| compound | space group | system | functional | remark | ω_max(Γ) [cm⁻¹] |
|---|---|---|---|---|---|
| Au₃AgCu₂ | P4/mmm, tetragonal | - | LDA | doubtful: it relaxed to a cell whose proportions differ from the given one's by over 8%; without LO-TO splitting | 220 |
| RuIr7 | Fm-3m | - | r²SCAN | without LO-TO splitting | 204 |
| Sr₂AsPS₆ | R3, rhombohedral | - | MACE-MPA-0+D3(BJ) (machine-learned potential) | without LO-TO splitting | 541 |
| BaIn₂ | Imma, orthorhombic | ε_biax = +0.75% in the (001) plane | GGA-PBEsol | without LO-TO splitting | 141 |
| ScIrGa₂ | Cmcm, orthorhombic | - | HSE | without LO-TO splitting | 229 |
| La₅LiS₈ | I-4, tetragonal | - | GGA-PBEsol | without LO-TO splitting | 284 |
| LaSc₄ | I4/mmm, tetragonal | - | GGA-PBEsol | without LO-TO splitting | 205 |
| Ba2AgSb | R3m | - | r²SCAN | without LO-TO splitting | 109 |
| Rb2CuAuC4 | Pmmm | at 1.5 GPa | MACE-MPA-0 (machine-learned potential) | without LO-TO splitting | 2017 |
| AlGa₂P₂Sb | Cm, monoclinic | ε_biax = -1% in the (100) plane | r²SCAN | without LO-TO splitting | 435 |
| V₇Pt | I4/mmm, tetragonal | - | HSE | without LO-TO splitting | 340 |
| LiNbO3-type zinc metastannate | R3c, rhombohedral | - | r²SCAN | without LO-TO splitting | 701 |